- monoclinic hafnia (P21/c, #14), Se dopant on an O site, on the O site with 3 Hf neighbours at a mean 2.08 Å, net spin 0 μB at charge 0 and 1 μB at charge -1: HSE06 (remark: from an extrapolated curve; such barriers missed their lab check, and real ones can be far lower) classical electron capture barrier at charge 0 from the configuration coordinate diagram 0.10 eV, Marcus electron-capture barrier, q = 0 0.11 eV